Calculations on a Ga atom (with a share of the trapped electrons; neighbours O at 1.84, 1.93 and 2.00 Å; nearest metal Zn at 2.55 Å; 1.54 Å from the defect) at an O vacancy (charge 0; the missing O was bonded to 2 Ga and 2 Zn; nearest metals Ga at 1.5 Å, Zn at 1.8 Å, Zn at 1.9 Å, Ga at 2.4 Å and Zn at 3.5 Å) in amorphous InGaZnO4 cooled from the melt at 3 K/ps with DFT-r2SCAN (remark: a learned potential made the glass) yield an excess s-electron population in the atomic sphere over that of the same atom in the absence of the defect of 0.09. With optB88-vdW//rev-vdW-DF2, we obtain for the reaction Ru(PhEt)(chd)* → Ru(cyclo[C(CHCH3)CHCHCHCHCH])(chd)* + H* on Ru(0001) precovered with 5.0 H per nm² (1.59 nm² cell, PhEt: ethylbenzene, chd: 1,3-cyclohexadiene) (remark: the same calculation in rev-vdW-DF2 missed its lab check on clean surfaces' barriers; the search may have missed a lower arrangement of the layer; any barrier to entering the layer is left out) a saddle-point energy with respect to the gaseous reactant of -1.39 eV.